Calculated properties

WC run on antifluorite Li2S (Fm-3m), (110) surface, 10.1 Å film finished: ionization potential = 5.49 eV
GGA-PBEsol run on ZrTi3O8 (#65), Pd_Ti center (site 1 of 2), 1 in 6 finished: lattice constant a = 6.588 Å, lattice constant b = 6.599 Å, lattice constant c = 6.056 Å, mean distance from the doped site to its 6 nearest neighbours = 1.996 Å, change in volume per atom = 0.331 %
GGA-PBE run on CoNi2Si6 (#164), In_Si center (next to 4 Ni), 4.17% In finished: lattice constant a = 3.842 Å, lattice constant c = 9.421 Å, mean distance from the doped site to its 4 nearest neighbours = 2.489 Å, change in volume per atom = 2.100 %
GGA-PBEsol run on alpha-quartz SiO2 (P3221), neutral O interstitial, 27-atom cell, O-rich finished: formation energy = 1.98 eV
GGA-PBE run on Nb2AsP (#44), (010) face, 5.2 Å film finished: surface energy = 2.47 J/m2
LDA run on Cu6Hg3As4S12 (R3), P substituting for S (site 4 of 4), 1 in 12 (remark: doubtful) finished: net spin moment of the cell = 0.001 μB, largest spin moment on one atom = 0.000 μB
GGA-PBEsol run on TaNbP2 (Pc) finished: shortest distance between two atoms = 2.511 Å
GGA-PBEsol run on Ta3PtS8, two-dimensional (2D) nanosheet finished: density of states within about 0.4 eV of the Fermi level = 0.528 states/eV per atom
LDA run on zirconium titanate (ZrTiO4) (#119), (100) face, 5.8 Å film finished: electron affinity = 4.37 eV
r2SCAN+D3(BJ) run on β-Si3N4 (P63/m) finished: calculated smallest direct gap = 5.108 eV [experimental value: Si3N4 (c (cubic), Fd-3m): band gap 4.8 eV]
MACE-MPA-0 (machine-learned potential) run on Ta8B3C (#89) finished: elastic Debye temperature = 396.2 K
GGA-PBE run on ScAuGe (#216), (110) face, 6.7 Å film finished: surface energy = 1.35 J/m2